Compound  Method  Remark  0 K thermochemical threshold energy [eV]
gas-phase dissociative electron attachment e⁻ + Si(vinyl) → Si + C2H3⁻  ωB97M-V//ωB97X-D3(BJ)  not checked against measurements  2.82
dissociative electron capture by gaseous MoOCl to give MoCl + O⁻  CCSD(T)//ωB97X-D3(BJ)  not checked against measurements; some of this molecule's thresholds have a large triples correction  4.97